Calculated properties

LDA predicts that an ultrathin sheet of CdI2-type platinum diselenide (layer count 3) (remark: doubtful: it includes the strain energy of another functional's geometry) has a cleavage energy of 0.54 J/m².

optB88-vdW gives an ultrathin sheet of hafnium nitride bromide (HfNBr) (space group Pmmn, no. 59) (layer count 2) a cleavage energy of 0.33 J/m².

SevenNet-l3i5+D3(BJ) (machine-learned potential) predicts that an ultrathin sheet of PtS4Se2Sn2 (space group C2/m, no. 12) (1L nanosheet) has a cleavage energy of 0.42 J/m².

PET-MAD-S 1.6+D3(BJ) (machine-learned potential) gives an ultrathin sheet of ordered HfS0.5Se1.5 (space group Pm, no. 6) (1L nanosheet) a cleavage energy of 0.34 J/m².